## reaction dmap* → CH3N(CH3)CH2C(CH3)O* + H* on Ni/Si-terminated NiSi(010) (axes b < a < c), dmap: 1-dimethylamino-2-propoxide
optB88-vdW//rev-vdW-DF2 results
remark: not checked against measurements
reaction energy (each species adsorbed separately): -0.26 eV

## a-HfSiO4, reaction Si-O + H2O → Si-OH + H-O of one molecule with one Si-O bond, at a 1.61 Å scissile bond chosen as representative, where the attacked silicon has 4 O ligands and the leaving oxygen binds 1 Si and 2 Hf at 96° and 159° to the bond
r²SCAN on r²SCAN+rVV10 geometries results
remark: the same calculation in r2SCAN+rVV10 missed its lab check on reaction energies; a learned potential made the glass; other bonds change too; the search is unsure in glasses with a metal; the attacked bond doesn't fully break
reaction energy (from the free gas and the empty glass, negative if favourable): 0.27 eV

## reaction Me-amd* + O* → CH3NC(CH3)NCH2* + OH* on Ru(0001), Me-amd: N,N'-dimethylacetamidinate
optB88-vdW//rev-vdW-DF2 results
remark: not checked against measurements
reaction energy (each species adsorbed separately): 0.36 eV

## reaction MoCp(CO)2(NO)* → MoCp(CO)(NO)* + CO* on Mo(111)
optB88-vdW//rev-vdW-DF2 results
remark: this method puts whole depositions too far uphill
reaction energy (each species adsorbed separately): -0.26 eV

## Cu2O(100) with 5.6 bridging OH per nm² (a model of copper's native oxide), carrying the product of O-H* + RuO4 → O-RuO3(OH)*, reaction RuO3(OH)* + H2 → RuHO3* + H2O, 1.43 nm² cell
rev-vdW-DF2//r²SCAN+rVV10 results
remark: not checked against measurements; its electronic state is in doubt; the precursor's own reaction is doubtful
reaction energy (from the separated reactants to the adsorbed products): -0.46 eV
desorption energy of the gaseous product: 0.49 eV

## hydroxylated monoclinic ZrO2 (-111) surface with a bridging OH density of 4.5 nm⁻², reaction O-H* + Hf(MeCp)2Me2 → O-Hf(MeCp)Me2* + MeCpH (Hf(MeCp)2Me2 = dimethylbis(methylcyclopentadienyl)hafnium), 1.33 nm² of surface per supercell
ωB97M-V//r²SCAN+rVV10 results
remark: not checked against measurements
reaction energy (from the separated reactants to the adsorbed products): -1.40 eV
reaction energy (from the separated reactants to the separated products): -0.56 eV
reaction energy (from the separated reactants to the separated products, with the surface annealed): -1.08 eV
desorption energy of the gaseous product: 0.84 eV

## TiI* → Ti* + I* on the Si-terminated C49-TiSi2(021) surface (a < c < b)
optB88-vdW//rev-vdW-DF2 results
remark: this method puts whole depositions too far uphill
reaction energy (each species adsorbed separately): 0.58 eV

## W (110), bare, reaction H2 → H* + H*, 1.13 nm² of surface per supercell
RPBE//r²SCAN+rVV10 results
remark: not checked against measurements
reaction energy (from the separated reactants to the adsorbed products): -1.22 eV

## CH3CHNHCH3(ads) → CH3CNHCH3(ads) + H(ads) on Ni-terminated δ-Ni2Si(100) (axes b < a < c)
rev-vdW-DF2 results
remark: not checked against measurements
reaction energy (each species adsorbed separately): 0.31 eV

## CH3C(CH2)CH3 transfer from adsorbed Ta(CH3C(CH2)CH3)F4 to the Al-terminated Al3Ta(110) surface to leave adsorbed TaF4
optB88-vdW//rev-vdW-DF2 results
remark: this method puts whole depositions too far uphill
reaction energy (each species adsorbed separately): 0.08 eV

## the reaction Ni(tmeda)(CH3)Cl* → Ni(tmeda)Cl* + CH3* on Al/Ni-terminated NiAl(110), tmeda: tetramethylethylenediamine
rev-vdW-DF2 results
remark: this method puts whole depositions too far uphill; a bond is so stretched that an adsorbate may be little more than its pieces
reaction energy (each species adsorbed separately): -0.72 eV

## amorphous Si3N4 with 4.3×10¹⁴ cm⁻² NH2 and 4.3×10¹⁴ cm⁻² NH, reaction [C5H7O2]* + RuO4 → [C5H7O2]O2RuO2* at a full inhibitor layer of acetylacetone (enol) (bound by Hacac + NH2* → C5H7O2* + NH3; 3.4 per nm²), less one molecule per cell,, 1.16 nm² of surface per supercell
optB88-vdW//r²SCAN+rVV10 results
remark: not checked against measurements; its edge-sharing tetrahedra may be unusually reactive; one patch of a glass that a learned potential made; the slab has a lower form
reaction energy (from the separated reactants to the adsorbed products): -1.55 eV

## elementary step Mo(C6H6)2* + * → Mo(C6H6)* + C6H6* on Si-terminated Mo3Si(110)
r²SCAN+rVV10//rev-vdW-DF2 results
remark: this method puts whole depositions too far uphill
reaction energy (each species adsorbed separately): -2.22 eV

## scission of surface-bound CH2CH into surface-bound CH2 and CH on Ir(111)
r²SCAN+rVV10//rev-vdW-DF2 results
remark: not checked against measurements
reaction energy (each species adsorbed separately): -0.34 eV

## a-HfO2 with an OH site density of 6.7 sites/nm², reaction O-H* + Hf(NMe2)4 → O-Hf(NMe2)3* + HNMe2 (Hf(NMe2)4 = tetrakis(dimethylamido)hafnium) at a full inhibitor layer of methoxytrimethylsilane (bound by SiMe3(OMe) + H* → SiC3H9* + CH4O; 2.5 per nm²), 1.19 nm² of surface per supercell
optB88-vdW//r²SCAN+rVV10 results
remark: not checked against measurements; a surface atom is drawn up, over an unknown barrier; one patch of a glass that a learned potential made
reaction energy (from the separated reactants to the adsorbed products): -0.83 eV
reaction energy (from the separated reactants to the separated products): -0.36 eV

## splitting of adsorbed SiCl2N(CH3)2 into adsorbed SiClN(CH3)2 and one chlorine adatom on the silicon-terminated (210) face of TiSi (axis lengths b < c < a)
optB88-vdW//rev-vdW-DF2 results
remark: not checked against measurements
reaction energy (each species adsorbed separately): -0.17 eV

## clean Si(001)-2×1, reaction BH3(g) → BH2* + H* (dissociative adsorption) at neighbouring atoms of two dimers in one row (bare Si and bare Si), 2.36 nm² cell
r²SCAN+rVV10 results
remark: not checked against measurements; the path was followed in a higher electronic state
reaction energy (from the separated reactants to the product): -2.06 eV

## dissociation of adsorbed H2O into OH* and H* on Si-terminated t-MoSi2(112) (tetragonal)
rev-vdW-DF2 results
remark: not checked against measurements
reaction energy (each species adsorbed separately): -1.42 eV

## reaction Al(hfac)(CH3)* → Al(CH3)* + hfac* on Rh(111), hfac: hexafluoroacetylacetonate
optB88-vdW//rev-vdW-DF2 results
remark: this method puts whole depositions too far uphill
reaction energy (each species adsorbed separately): 1.19 eV

## α-AlF3(01-12) with a single AlF3 ad-unit, ligand transfer F* + Sn(acac)2 → acac* + SnF(acac), which hands acac to the added Al atom (originally bonded to 5 F), periodic surface cell, 1.92 nm² in area
RPBE//r²SCAN+rVV10 results
remark: not checked against measurements; the product has a lower form
reaction energy (from the separated reactants to the separated products): -0.33 eV
desorption energy of the gaseous product: 0.73 eV

## elementary step AlH2Cl* + * → AlHCl* + H* on Cu(111)
rev-vdW-DF2 results
remark: this method puts whole depositions too far uphill
reaction energy (each species adsorbed separately): -0.10 eV

## SiO2 (amorphous, Si:OH = 6:1, model formula Si36O75H6), reaction Si-O + NH3 → Si-NH2 + H-O of one molecule with one Si-O bond, lowest value found among bonds of this type
rev-vdW-DF2 on r²SCAN+rVV10 geometries results
remark: the same calculation in r2SCAN+rVV10 missed its lab check on reaction energies; the glass is a bond-switching model
reaction energy (from the free gas and the empty glass, negative if favourable): -0.35 eV

## (2×1)-reconstructed Si0.5Ge0.5(100) with each dimer atom capped by one H, reaction Ge-H* + Ge2H6 → Ge-GeH2(GeH3)* + H2, 1.22 nm² of surface per supercell
rev-vdW-DF2//r²SCAN+rVV10 results
remark: not checked against measurements; one random arrangement of the alloy
reaction energy (from the separated reactants to the adsorbed products): -0.66 eV
reaction energy (from the separated reactants to the separated products): -0.61 eV
desorption energy of the gaseous product: 0.04 eV

## CH3C(N)NH* → CH3C(N)N* + H* on Al/Co-terminated CoAl(110)
optB88-vdW//rev-vdW-DF2 results
remark: not checked against measurements
reaction energy (each species adsorbed separately): -0.27 eV

## a-Al2O3 with an OH site density of 7.2 sites/nm², reaction O-[C4H12NSi]* + Mo(NMe2)4 → O-Mo(NMe2)3* + [C4H12NSi]NMe2 (Mo(NMe2)4 = tetrakis(dimethylamido)molybdenum) at a full inhibitor layer of bis(dimethylamino)dimethylsilane (bound by SiMe2(NMe2)2 + H* → SiC4H12N* + C2H7N; 1.8 per nm²), less one molecule per cell,, 1.11 nm² of surface per supercell
r²SCAN+rVV10 results
remark: not checked against measurements; one patch of a glass that a learned potential made; the slab has a lower form
reaction energy (from the separated reactants to the adsorbed products): 0.71 eV
reaction energy (from the separated reactants to the separated products): 0.62 eV

## alpha-cristobalite SiO2 (101) surface, single silanol coverage 4.9 /nm², reaction Al-O-H* + Hf(NMe2)4 → Al-O-Hf(NMe2)3* + HNMe2 (next cycle's ligand exchange; following O-H* + AlMe3 → O-AlMe2* + CH4 and then O-AlMe2* + H2O → O-AlMe(OH)* + CH4 and then O-AlMe(OH)* + H2O → O-Al(OH)2* + CH4; the grafted Al is bonded to one O and one OH of the surface), slab model with a 1.63 nm² lateral cell
ωB97M-V//r²SCAN+rVV10 results
remark: not checked against measurements; other bonds change too
reaction energy (from the separated reactants to the separated products): -0.74 eV
reaction energy (from the separated reactants to the adsorbed products, before desorption): -2.37 eV
desorption energy of the gaseous product: 1.63 eV

## the reaction CH3* → CH2* + H* on Al/Rh-terminated RhAl(110)
optB88-vdW//rev-vdW-DF2 results
remark: not checked against measurements
reaction energy (each species adsorbed separately): 0.32 eV

## IrF3* → IrF2* + F* on Al/Ir-terminated IrAl(110)
optB88-vdW//rev-vdW-DF2 results
remark: this method puts whole depositions too far uphill
reaction energy (each species adsorbed separately): -0.20 eV

## surface reaction AlH2(CH3CH(CH3)O)(ads) → AlH2(ads) + CH3CH(CH3)O(ads) on Al3Ti(110) with Al termination
r²SCAN+rVV10//rev-vdW-DF2 results
remark: this method puts whole depositions too far uphill
reaction energy (each species adsorbed separately): 0.43 eV

## a-TiO2 with an OH site density of 4.1 sites/nm², reaction RuCpEt(CO)2 → Ru(C5H5)Et(CO)* + CO (RuCpEt(CO)2 = dicarbonyl(cyclopentadienyl)(ethyl)ruthenium), 1.46 nm² of surface per supercell
rev-vdW-DF2//r²SCAN+rVV10 results
remark: not checked against measurements; one patch of a glass that a learned potential made
reaction energy (from the separated reactants to the adsorbed products): 0.95 eV
reaction energy (from the separated reactants to the separated products): 1.22 eV
desorption energy of the gaseous product: 0.27 eV

## reaction TiCpNCl2* → TiCpNCl* + Cl* on N/Ti-terminated TiN(100)
r²SCAN+rVV10//rev-vdW-DF2 results
remark: this method puts whole depositions too far uphill
reaction energy (each species adsorbed separately): -0.35 eV

## CCCC(ads) → CCC(ads) + C(ads) on θ-CuAl2(001) with Al termination
rev-vdW-DF2 results
remark: not checked against measurements; the surface itself rearranges
reaction energy (each species adsorbed separately): 0.20 eV